DFT results

Compound  Symmetry  Functional  Result
Ba2Y2S5  P21/m  r2SCAN  computed bandgap 2.07 eV
ZnBeSe2  Pna21  r2SCAN  enthalpy of formation -0.88 eV/atom